First-principles data

1. O-covered NiAl(110) at a coverage of 17.3 O atoms/nm², starting from the clean surface, removal of one surface atom as AlO(g), periodic surface cell, 0.92 nm² in area: r2SCAN+rVV10 (remark: not checked against measurements; a rebuilt layer, which a real surface needn't reach; an upper bound; its electronic state is in doubt; r2SCAN+rVV10's magnetism here may be an artefact) lowest removal energy found among the sites, with any ligands supplied by the surface 6.86 eV